Computed values

Within Quantum ESPRESSO (PBE, equivalent core), the dimer-reconstructed surface with H₂N–Si–Si(O)–OCH₃ units is found to have an O 1s chemical shift of 0.15 eV and a Si 2p core-level shift of the left atom of 0.51 eV.